| Formula | Space group | Functional | Atomic volume [Å^3/atom] |
|---|---|---|---|
| triclinic PdAu4In | P-1 | r²SCAN | 18 |
| tetragonal Zr2MoGe2 | P4/mbm | r²SCAN | 18 |
| orthorhombic Sr3SSe2 | Immm | MACE-MPA-0+D3(BJ) (machine-learned potential) | 29 |
| 3R-niobium disulfide | - | r2SCAN+D3(BJ) | 19 |